Within r²SCAN, the (110) face of BiTl (F-43m, cubic) (9.7 Å film) (remark: doubtful: the cells may differ in a second way, such as a distortion that only some of them made, so their differences needn't come from the stated change) is found to have a surface energy σ of 0.22 J m-2.

The (10-10) face of AlCNbTi (P-3m1, trigonal) (5.3 Å film) was studied in GGA-PBE (remark: doubtful: it includes the strain energy of another functional's geometry), where its surface energy σ equals 2.53 J m-2.

The (010) surface of ZrWGe2Si2 (Amm2) (9.5 Å film) was studied in PW91 (remark: doubtful: it includes the strain energy of another functional's geometry), where its surface energy σ equals 1.41 J m-2.

When O2Si (phase not stated) is measured, the mean surface energy is 0.287 J/m². The (100) face of O2Si (Pna21, orthorhombic) (10.3 Å film) was studied in GGA-PBE, where its surface energy σ equals 1.91 J m-2.